Within GLLB-SC, 2H-SnS2 (space group P-3m1) (+1.2% shear strain between [1-100] and [11-20]) is found to have a calculated bandgap energy of 2.77 eV. Measurements on SnS2 (P-3m1) find a band gap of 2.22 eV (single crystal, n-type, grown by chlorine vapor transport).
MgCoAl4O8 (space group F-43m, no. 216) was studied in r2SCAN meta-GGA, where its ρ equals 4.005 g/cc, its average nearest-neighbor distance ⟨dNN⟩ equals 1.919 Å, its unit cell dimension a equals 8.089 Å and its average Mg-site bond length (4 nearest neighbors) equals 1.943 Å.
Within PET-OMAD-S+D3(BJ) (machine-learned potential), C5FeO5 (space group C2/c, no. 15) (at 3 GPa) is found to have a wavenumber of the lowest-lying optical phonon at the Brillouin zone centre (negative if imaginary) of 46.26 1/cm.
TaMo2Se2Te4 (space group P3m1) was studied in rev-vdW-DF2, where its ΔHf equals -0.43 eV per atom.
NaNCO (space group Cmcm, no. 63) (on the lattice of AgNCO) was studied in DD-r2SCANH+SOC, where its calculated direct band gap equals 9.067 eV.
Within r2SCAN meta-GGA, CaZrSeO6 (space group P312, no. 149) (on the lattice of CaZrTeO6) is found to have a Hill-averaged shear modulus GH of 45.38 GPa, a VRH-averaged elastic modulus E of 114.8 GPa, an elastic modulus C11 of 213.7 GPa, an elastic modulus C12 of 97.21 GPa and an elastic modulus C13 of 28.98 GPa.
Within GGA-PBEsol, SnCl2F (space group I4/mmm, no. 139) (at 6 GPa) is found to have a volume per atom of 25.8 Å³ per atom.
CsKInBi (space group R3m, no. 160) (at 0.5 GPa) was studied in BLYP, where its electron effective mass m* equals 0.53 m_0.